First-principles data

* orthorhombic FeNi₃P₂ (iron nickel phosphide) (Ibam, #72): DFT-r2SCAN bare intraband plasma frequency ħω_p 2.36 eV, smallest principal value of unscreened ħω_p 2.06 eV, lowest plasmon excitation energy 21.23 eV, fraction of incident sunlight absorbed by an opaque specimen 45 %, visible light transmittance of a 10 nm film 25 %, width of the photon-energy range with hyperbolic dispersion 0.00 eV